Simulation summary

Si dangling bond (backed by two Si and one O) with B in place of the Si near the interface of SiO2 on Si0.75Ge0.25(001) strained to Si, 0.8 Å into the Si0.75Ge0.25 from interface 2; HISS (remark: one site in one model; shallow levels aren't counted); stable charge state across the Si0.75Ge0.25 band gap: 0.00 e